Calculated properties

Calculations on the (001) surface of SrPdGe3 (space group I4mm) (ending in Pd over 2 Ge) with DFT-r2SCAN yield a workfunction of 4.52 eV. Calculations on the (01-11) surface of alpha-Ta2C (space group P-3m1) (ending in Ta over C) with DFT-r2SCAN yield a workfunction of 4.46 eV. Calculations on the (100) surface of Al10 V1 (space group Fd-3m) (2 Al termination above 4 Al) with DFT-r2SCAN yield a workfunction of 4.57 eV. Calculations on the (100) surface of perovskite Ti3AlC (Ti2C termination above TiAl) with DFT-r2SCAN yield a workfunction of 4.34 eV. With r²SCAN+rVV10, we obtain for the (102) surface of Bi2 Ca1 Mn1 (space group P4/nmm) (MnBi termination above Ca) a workfunction of 3.73 eV. With DFT-r2SCAN, we obtain for the (111) surface of A15 V3Ir (Ir termination above 3 V) a workfunction of 4.14 eV. Calculations on the (0001) surface of B1 Ge2 Mn6 (space group P-62m) (Mn3Ge2 termination above Mn3B) with DFT-r2SCAN yield a workfunction of 4.27 eV. With DFT-r2SCAN, we obtain for the (001) surface of Ga1 Ge2 Mg6 (space group Immm) (Mg2Ge termination above Mg2Ga) a workfunction of 4.08 eV. With DFT-r2SCAN, we obtain for the (110) surface of N3 O1 Y4 (space group Pm-3m) (half a layer of Y2N2 termination above Y2ON) a workfunction of 1.91 eV. With DFT-r2SCAN, we obtain for the (100) surface of Bi2 Rh1 (space group P2_1/c) (Bi termination above Rh) a workfunction of 4.41 eV. With DFT-r2SCAN, we obtain for the (100) surface of Co3 Pt5 (space group P4/mmm) (half a layer of Co2Pt2 termination above CoPt3) a workfunction of 5.00 eV. With DFT-r2SCAN, we obtain for the (101) surface of CeIr2Si (space group I41/amd) (ending in Ce over Ir, Si, Ir and Ce) a workfunction of 3.53 eV. With DFT-r2SCAN, we obtain for the (10-10) surface of B1 Pd3 (space group P6_322) (half a layer of Pd termination above Pd2B) a workfunction of 4.67 eV. With DFT-r2SCAN, we obtain for the (001) surface of YZnAsO (space group P4/nmm) (ending in half a plane of Zn over As) a workfunction of 4.72 eV. Calculations on the (10-10) surface of As1 Ca1 (space group P-62m) (Ca termination above 2 As, Ca and Ca2As2) with r²SCAN+rVV10 yield a workfunction of 3.06 eV. Calculations on the (110) surface of Al2 Mg9 Sr1 (space group I4_1/amd) (SrMg termination above 2 Mg) with DFT-r2SCAN yield a workfunction of 3.33 eV.